Computed values

F<sub>7</sub>Tl<sub>3</sub>V<sub>2</sub> [I4/mmm, tetragonal] / r2SCAN+U shifted to the HSE06 gap / refractive index n (λ → ∞): 1.86 / high-frequency dielectric constant: 3.45 / RI at 589 nm: 1.93 / Δn(λ → ∞): 0.009 / birefringence at 589 nm: 0.037 / direct-transition absorption onset at α = 1 × 10⁴ cm⁻¹: 2.27 eV